| Compound | System | Method | Result |
|---|---|---|---|
| thoreaulite (Ta2SnO6) | iron on the tantalum site, 1 in every 8 substituted | r²SCAN | unit cell dimension a 17.06 Å; b-axis lattice constant 4.835 Å; unit cell dimension c 5.512 Å; average nearest-neighbor distance at the 6-coordinate dopant site 1.917 Å; atomic volume change ΔΩ/Ω_0 -2.696 % |
| RbIn4I5 | (100) film, about 11 Å thick ({310} on the underlying cubic axes), with Au for the outermost In | mTASK | ionization energy 4.87 eV |